{"compound": "bare Cu(111) vs. methylated a-SiO2 as a SiOCH model (2.8 nm⁻² Si-CH3, 1.4 nm⁻² OH)", "system": "initial uptake of bis(ethylcyclopentadienyl)ruthenium after the inhibitor diethyl sulfide (100 Pa; a layer with a one-molecule gap in each cell wherever it stays), precursor at 10 Pa", "method": "transition-state theory on optB88-vdW//r²SCAN+rVV10 (no better than guessing on published processes)", "remark": "r2SCAN+rVV10 missed its lab check on sticking probabilities; first steps on ideal surfaces, not a film's selectivity; one patch of a glass that a learned potential made; the limits are for a further step that takes 1 s or no time; the slab may have a lower form; this approach missed its lab check on selectivity; uptake on Cu(111) is rough; uptake on SiOCH may be too high", "lower limit of log10 of the uptake rate on Cu(111) over that on SiOCH (150 °C)": 9.4, "lower limit of log10 of the uptake rate on Cu(111) over that on SiOCH (250 °C)": 9.8, "lower limit of log10 of the uptake rate on Cu(111) over that on SiOCH (350 °C)": 7.6, "upper limit of log10 of the uptake rate on Cu(111) over that on SiOCH (150 °C)": 18.1, "upper limit of log10 of the uptake rate on Cu(111) over that on SiOCH (250 °C)": 13.2, "upper limit of log10 of the uptake rate on Cu(111) over that on SiOCH (350 °C)": 10.4}